Simulation summary

With r²SCAN, we obtain for the 57Fe Mössbauer parameters of Zr-Ti-Fe compound ZrTi₅Fe₆ (Cmmm, orthorhombic) a mean isomer shift against α-iron of -0.25 mm/s.

With r²SCAN, we obtain for Sr4Au7Sn9 (P-4m2) a resistivity times mean free path along worst axis of 77.2 ×10⁻¹⁶ Ω m².